Calculated properties

| crystal | space group | system | method | remark | result |
|---|---|---|---|---|---|
| M'-LuTaO4 | P2/c | +2% biaxial strain in the (100) plane, other dimensions held | DFT (r2SCAN) | - | mean NN distance 1.984 angstrom; minimum distance from Lu to its nearest neighbors 2.248 angstrom; distance from lutetium to the furthest atom in its first coordination sphere 2.722 angstrom |
| La3MnAlS7 | P63 | ferromagnetic (0001) planes stacked antiferromagnetically | hybrid DFT (HSE06) | doubtful: it includes the strain energy of another functional's geometry | energy referenced to the solution from a ferromagnetic initial guess -73.66 meV per Mn atom |
| LiIn3P2Te2 | P-4m2 | - | DFT (r2SCAN) | - | average electron effective mass 0.12 m₀ |
| KNaSr2Cl6 | R3 | biaxial ε∥ = -2.4%, (10-10) plane | hybrid DFT (HSE06) | - | lattice constant c 19.27 angstrom; mass per unit volume 2.417 g/cm3; mean NN distance 2.868 angstrom; minimum distance from Cl to its nearest neighbors 2.822 angstrom; distance from chlorine to the furthest atom in its first coordination sphere 3.240 angstrom; strain along the (10-10) plane normal 2.564 % |